Computed values

## PdNiGe2 (P21/m)
rev-vdW-DF2 results
remark: doubtful: it includes the strain energy of another functional's geometry
formation energy: -0.38 eV per atom

## cadmium metavanadate (C2/m)
DFT (r2SCAN) results
formation energy: -2.32 eV per atom

## HfTi (C2/m)
DFT (LDA) results
remark: doubtful: it includes the strain energy of another functional's geometry
formation energy: 0.07 eV per atom

## Hf3Ge2 (P4/mbm)
rev-vdW-DF2 results
remark: doubtful: it includes the strain energy of another functional's geometry
formation energy: -0.67 eV per atom

## antiperovskite Ca3PbO (Pm-3m)
SCAN results
remark: doubtful: it includes the strain energy of another functional's geometry
formation energy: -1.79 eV per atom

## MgCd2O3 (Cm)
DFT (LDA) results
formation energy: -1.78 eV per atom

## Co2AlSi2 (P-3m1)
DFT (r2SCAN) results
remark: doubtful: it includes the strain energy of another functional's geometry
formation energy: -0.45 eV per atom

## InBP2 (R3m)
DFT (LDA) results
remark: doubtful: it includes the strain energy of another functional's geometry
formation energy: 0.13 eV per atom

## SnSiGe2 (C2/m)
DFT (LDA) results
remark: doubtful: it includes the strain energy of another functional's geometry
formation energy: 0.08 eV per atom

## In2Ga4Se3S3 (Cm), 2D sheet, 1 monolayer
DFT (LDA) results
remark: doubtful: it includes the strain energy of another functional's geometry
formation energy: -0.55 eV per atom

## Be2LaYO5 (Cc)
DFT (PBEsol) results
formation energy: -3.20 eV per atom

## Al2ScGaN4 (Cm)
DFT (PBEsol) results
formation energy: -1.17 eV per atom

## NaMg4LaBi4 (P2/m)
MS2 results
remark: doubtful: it includes the strain energy of another functional's geometry
formation energy: -0.48 eV per atom

## ZrHfO4 (Pmmn)
DFT (r2SCAN) results
formation energy: -3.83 eV per atom

## Pd4SiGe3 (R3)
revPBE results
remark: doubtful: it includes the strain energy of another functional's geometry
formation energy: -0.33 eV per atom

## NbWCr2N2 (P4mm)
MACE-MPA-0 (machine-learned potential) results
formation energy: -0.50 eV per atom

## Sn2Si2Ge3C (Cm)
DFT (PBE) results
formation energy: 0.40 eV per atom

## HfZr2TiO8 (C222)
DFT (PBE) results
remark: doubtful: it includes the strain energy of another functional's geometry
formation energy: -3.33 eV per atom

## MgPb4SnSe4S2 (P2/m)
DFT (PBEsol) results
remark: doubtful: it includes the strain energy of another functional's geometry
formation energy: -0.61 eV per atom

## Ca2AgZn (Amm2)
DFT (PBE) results
remark: doubtful: it includes the strain energy of another functional's geometry
formation energy: -0.25 eV per atom

## titanium nitride
DFT (PBEsol) results
formation energy: -1.93 eV per atom
experimental value: formation enthalpy = -338 kJ/mol (cubic, 298 K)

## Al2SeS (P6_3mc), 2D sheet, 1 monolayer
PBE+D3(BJ) results
formation energy: -0.73 eV per atom

## Ta2W3Mo (Cmm2)
DFT (PBEsol) results
formation energy: -0.04 eV per atom

## SnSi5Ge5C (Pm)
PET-MAD-S 1.6 (machine-learned potential) results
formation energy: 0.20 eV per atom